DFT results

the gas-phase silylation Ru(EtCp)(dmpd) + SiH4 → Ru(EtCp)(SiH3) + Hdmpd (Hdmpd: 2,4-dimethyl-1,3-pentadiene, dmpd: 2,4-dimethylpentadienyl) was studied in PBE0-D3(BJ)//ωB97X-D3(BJ) (remark: not checked against measurements; the saddle lies below the separated products), where its activation enthalpy at 298 K (from separated reactants, singlet path) equals 17.9 kJ/mol. Within PBE0-D3(BJ)//ωB97X-D3(BJ), the gas-phase silylation Ru(dmpd)2 + SiH4 → Ru(SiH3)(dmpd) + Hdmpd (Hdmpd: 2,4-dimethyl-1,3-pentadiene, dmpd: 2,4-dimethylpentadienyl) (remark: not checked against measurements; the saddle lies below the separated products; part of the path wasn't followed, so the barrier may be higher) is found to have an activation enthalpy at 298 K (from separated reactants, singlet path) of 45.9 kJ/mol. the gas-phase ligand exchange Ru(CH3)Cp(CO)2 + BH3 → RuHCp(CO)2 + BH2CH3 was studied in PW6B95-D3(BJ)//ωB97X-D3(BJ) (remark: not checked against measurements), where its activation enthalpy at 298 K (from separated reactants, singlet path) equals 68.0 kJ/mol. Within PW6B95-D3(BJ)//ωB97X-D3(BJ), the gas-phase reaction HfCpCl3 + SiH3OH → Hf(OSiH3)Cl3 + CpH (second reactant: a molecular model of a lone silanol, in its smallest model; surface modeled: silica) (remark: not checked against measurements) is found to have an activation enthalpy at 298 K (from separated reactants, singlet path) of 70.4 kJ/mol. Within CCSD(T)//ωB97X-D3(BJ), the protonolysis reaction GeCl₄(g) + N₂H₄(g) → GeCl₃NHNH₂(g) + HCl(g) (remark: the same calculation in ωB97M-V missed its lab check on activation energies; its basis overbinds saddles with such heavy atoms, so the barrier is probably too low) is found to have an activation enthalpy at 298 K (from separated reactants, singlet path) of 49.5 kJ/mol. the gas-phase reaction Al(C2H5)2F → AlH(C2H5)F + C2H4 was studied in PBE0-D3(BJ) (remark: the same calculation in ωB97M-V missed its lab check on main-group barriers; the saddle lies below the separated products), where its activation enthalpy at 298 K (one step) equals 135.9 kJ/mol and its activation entropy at 298 K and 1 bar (one step) equals -19 J/(mol K). the protonolysis reaction RuF₅(g) + N₂H₄(g) → Ru(NH₂NH)F₄(g) + HF(g) was studied in PBE0-D3(BJ)//ωB97X-D3(BJ) (remark: the same calculation in ωB97M-V missed its lab check on activation energies), where its activation enthalpy at 298 K (from separated reactants, quartet path) equals -100.1 kJ/mol. the reaction BBr₃(g) + SiH₄(g) → BBr₂SiH₃(g) + HBr(g) was studied in CCSD(T)//ωB97X-D3(BJ) (remark: not checked against measurements; its basis overbinds saddles with such heavy atoms, so the barrier is probably too low), where its activation enthalpy at 298 K (from separated reactants, singlet path) equals 153.1 kJ/mol.